Task: estimate the HSEsol result for tetragonal BMo (+3% strain along the [001] axis, no transverse cell relaxation).
Answer: average DOS within approximately ±0.2 eV of the Fermi level 0.268 states/eV per atom, elastic strain energy 16.75 meV/atom and tension-positive uniaxial stress 17.21 GPa

Task: estimate the SG4 result for Nb5Ga2C3 (R-3m) (on the lattice of V5Ga2C3).
Answer: average DOS within approximately ±0.2 eV of the Fermi level 0.210 states/eV per atom

Task: estimate the GGA-PBEsol result for ordered Hf1.5Zr0.5OTe (P3m1, trigonal) (using the Hf3ZrC2Te2 cell parameters).
Answer: average DOS within approximately ±0.2 eV of the Fermi level 0.550 states/eV per atom, polycrystalline shear modulus in the Voigt-Reuss-Hill approximation 49.86 GPa, Hill-averaged Young's modulus 132.5 GPa, elastic modulus C11 183.8 GPa, elastic modulus C12 94.45 GPa and elastic modulus C13 92.57 GPa

Q: What does GGA-PBEsol give for LuYTl6 intermetallic (P4/mmm, tetragonal) (+4.5% shear, axes [100] and [001])?
A: The average DOS within approximately ±0.2 eV of the Fermi level is 0.437 states/eV per atom, the elastic strain energy is 4.815 meV/atom and the τ is 1.306 GPa.

Q: What does MS-B86bl give for Zr2Al3 intermetallic (Fdd2, orthorhombic) (biaxially strained by -1% in the (001) plane)?
A: The average DOS within approximately ±0.2 eV of the Fermi level is 0.528 states/eV per atom, the elastic strain energy is 2.765 meV/atom and the average in-plane normal stress (+ tensile, − compressive) is -2.438 GPa.

Task: estimate the TM result for MgAu2Al intermetallic (Fm-3m, cubic).
Answer: average DOS within approximately ±0.2 eV of the Fermi level 0.255 states/eV per atom and mean carrier speed at the Fermi energy 13.19 10⁵ m/s

Q: What does r²SCAN give for Ti2Nb5 (C2/m)?
A: The average DOS within approximately ±0.2 eV of the Fermi level is 1.435 states/eV per atom.

Task: estimate the SOGGA result for SrMg2Hg6 (Immm).
Answer: average DOS within approximately ±0.2 eV of the Fermi level 0.379 states/eV per atom

Task: estimate the GGA-PBEsol result for Ta3Ni4Cu intermetallic (Pmmm, orthorhombic).
Answer: average DOS within approximately ±0.2 eV of the Fermi level 0.863 states/eV per atom

Q: What does GGA-PBEsol give for the sodium gold telluride NaAuTe2 (C2/m, monoclinic) (biaxially strained by +1% in the (001) plane)?
A: The average DOS within approximately ±0.2 eV of the Fermi level is 0.187 states/eV per atom, the mean carrier speed at the Fermi energy is 8.177 10⁵ m/s, the elastic strain energy is 0.993 meV/atom and the average in-plane normal stress (+ tensile, − compressive) is 0.545 GPa.

Q: What does r²SCAN give for LaZn2GaAl (Imm2) (at 2 GPa)?
A: The average DOS within approximately ±0.2 eV of the Fermi level is 0.277 states/eV per atom.

Q: What does r²SCAN give for ScPd2Ga4 (R-3m) (-2% uniaxial strain along [11-20])?
A: The average DOS within approximately ±0.2 eV of the Fermi level is 0.331 states/eV per atom, the elastic strain energy is 2.348 meV/atom and the tension-positive uniaxial stress is -2.233 GPa.

Task: estimate the GGA-PBEsol result for purple plague (AuAl2) (Fm-3m).
Answer: average DOS within approximately ±0.2 eV of the Fermi level 0.304 states/eV per atom and mean carrier speed at the Fermi energy 10.93 10⁵ m/s

Q: What does OFR2 give for the tantalum niobium oxide Ta3NbO5 (Cm, monoclinic)?
A: The average DOS within approximately ±0.2 eV of the Fermi level is 0.319 states/eV per atom.

Task: estimate the revTPSS result for the magnesium lanthanum arsenide Mg2LaAs2 (P-3m1, trigonal) (biaxially strained by +4.5% in the (0001) plane).
Answer: average DOS within approximately ±0.2 eV of the Fermi level 0.434 states/eV per atom

Task: estimate the HSE result for Sc6ZrNb intermetallic (Pmm2, orthorhombic).
Answer: average DOS within approximately ±0.2 eV of the Fermi level 0.904 states/eV per atom